DFT results

compound	space group	functional	remark	lattice thermal conductivity κ_L along c at room temperature [W/(m K)]
Al3P2Sb	No. 115	r2SCAN meta-GGA	doubtful	12.89